| crystal | system | functional | largest ∠Cl–W–N [degrees] |
|---|---|---|---|
| gaseous WCl5(NHtBu)⁻ | doublet, anion of: (tert-butylamido)pentachlorotungsten | ωB97X-D3(BJ) | 175 |